Simulation summary

compound, space group, system, functional, remark, result
GePtS3, "C2/m, #12", calculated at 300 K, r²SCAN+rVV10, -, frequency below which heat is carried in 100 nm grains (50%) 79 cm-1; frequency below which heat is carried in 100 nm grains (90%) 157 cm-1
Li2Fe(SO4)2, P21/c, -, r²SCAN+U, -, highest phonon frequency 1248 cm-1; mean phonon frequency 496 cm-1; Debye temperature of the mean phonon frequency 952 K; widest phonon gap 334 cm-1; zero point energy 92.2 meV/atom; isochoric specific heat at 298 K 0.806 J/(g K)
O8Rb2Se2Sr, "R-3m, #166", -, r2SCAN, -, energy above hull 0.0 meV/atom; cohesive energy 4.09 eV/atom; density 4.29 g/cm³
AsO7PZn2, "Cm, #8", -, r2SCAN, signs depend on the cell's orientation, second-harmonic coefficient (d33) -1.17 pm/V; second-harmonic coefficient (d31) 1.16 pm/V; second-harmonic coefficient (d13) -0.52 pm/V; second-harmonic coefficient (d11) 0.38 pm/V; second-harmonic coefficient (d12) 0.13 pm/V; second-harmonic coefficient (d32) -0.10 pm/V